{"formula": "Mo2C", "sg": "Pbcn", "case": "F trapped at a vacancy of C", "xc": "PBEsol on rescaled r²SCAN geometries", "remark": "not checked against measurements", "log₁₀ c_v for 50% F trapping at 100 °C (c_v in vacancies per host atom)": -10.5, "log₁₀ c_v for 50% F trapping at 400 °C (c_v in vacancies per host atom)": -5.7, "log₁₀ c_v for 50% F trapping at 800 °C (c_v in vacancies per host atom)": -3.5}
{"formula": "cubic TiC (titanium monocarbide)", "sg": "Fm-3m", "case": "F bound to the Ti vacancy", "xc": "DFT-r2SCAN", "remark": "not checked against measurements; the lone vacancy reconstructs, with host C displaced off the lattice sites", "log₁₀ c_v for 50% F trapping at 100 °C (c_v in vacancies per host atom)": -52.4, "log₁₀ c_v for 50% F trapping at 400 °C (c_v in vacancies per host atom)": -28.9, "log₁₀ c_v for 50% F trapping at 800 °C (c_v in vacancies per host atom)": -18.0}
{"formula": "hexagonal Hf (hafnium)", "sg": "P63/mmc", "case": "F bound to a monovacancy", "xc": "PBEsol on rescaled r²SCAN geometries", "remark": "not checked against measurements", "log₁₀ c_v for 50% F trapping at 100 °C (c_v in vacancies per host atom)": -10.2, "log₁₀ c_v for 50% F trapping at 400 °C (c_v in vacancies per host atom)": -6.0, "log₁₀ c_v for 50% F trapping at 800 °C (c_v in vacancies per host atom)": -4.1}
{"formula": "cubic PtAl2 (platinum dialuminide)", "sg": "Fm-3m", "case": "F bound to the Al vacancy", "xc": "r²SCAN+rVV10 on rescaled r²SCAN geometries", "remark": "not checked against measurements; the lowest interstitial has a host atom off its site, which may take a high barrier to reach; in the undisturbed crystal it would dissolve less, bind to vacancies more strongly and perhaps move faster", "log₁₀ c_v for 50% F trapping at 100 °C (c_v in vacancies per host atom)": -6.1, "log₁₀ c_v for 50% F trapping at 400 °C (c_v in vacancies per host atom)": -3.4, "log₁₀ c_v for 50% F trapping at 800 °C (c_v in vacancies per host atom)": -2.2}
{"formula": "VSi2", "sg": "P6222", "case": "F trapped at a vacancy of Si", "xc": "RPBE on rescaled r²SCAN geometries", "remark": "not checked against measurements", "log₁₀ c_v for 50% F trapping at 100 °C (c_v in vacancies per host atom)": -40.5, "log₁₀ c_v for 50% F trapping at 400 °C (c_v in vacancies per host atom)": -22.8, "log₁₀ c_v for 50% F trapping at 800 °C (c_v in vacancies per host atom)": -14.5}
{"formula": "tetragonal Nb4N3", "sg": "I4/mmm", "case": "F bound to the N vacancy, lowest in energy of the symmetry-distinct N sites", "xc": "r²SCAN+rVV10 on rescaled r²SCAN geometries", "remark": "not checked against measurements; the lowest interstitial has a host atom off its site, which may take a high barrier to reach", "log₁₀ c_v for 50% F trapping at 100 °C (c_v in vacancies per host atom)": -13.1, "log₁₀ c_v for 50% F trapping at 400 °C (c_v in vacancies per host atom)": -7.2, "log₁₀ c_v for 50% F trapping at 800 °C (c_v in vacancies per host atom)": -4.4}